DFT results

Within LDA, Y4Se3SCl4 [Fmm2] (+2.25% shear strain between [100] and [001]) is found to have a theoretical smallest direct gap of 2.180 eV. Within r2SCAN+SOC, Ca2H2O2ClBr [P3m1] is found to have a theoretical smallest direct gap of 5.035 eV.